Computed values

Within r2SCAN, half-Heusler HfIrSb is found to have a mass density of 13.12 g cm⁻³, a mean NN distance of 2.725 Å, a unit-cell parameter a of 6.293 Å and a mean distance between the antimony site and the 4 closest atoms of 2.725 Å. Cs3KPb4O6 (space group R3) was studied in r2SCAN, where its volume equals 26.0 Å^3/atom. Within AM05, VCoSi (space group F-43m) (biaxially strained by +2.4% in the (001) plane, cell otherwise fixed) is found to have a theoretical direct gap Eg,dir of 0.900 eV. Within LDA, Y4Co4Si3Ge (space group I4mm) (remark: doubtful: it includes the strain energy of another functional's geometry) is found to have an E_mix (ref. YCoSi and YCoGe, both P4/nmm) of 3.723 meV per atom. Within EAM (force field), Cu3Au-type PdCu3 is found to have a lowest zone-center optical phonon frequency (negative if imaginary) of 140.0 cm-1. Sr5MgSe4S2 (space group C2/m) was studied in r2SCAN (remark: doubtful: the cell and its end members may not have kept one structure), where its E_mix (ref. Sr5MgS6 and Sr5MgSe6, both C2/m) equals 7.071 meV per atom. SrSnCl6 (space group Fm-3m) was studied in r2SCAN, where its lowest zone-center optical phonon frequency (negative if imaginary) equals -46.00 cm-1. Within AM05, CGe2Si7 (space group R3m) is found to have a near-Fermi-level density of states (DOS, window half-width ≈ 0.2 eV) of 0.062 states/eV per atom.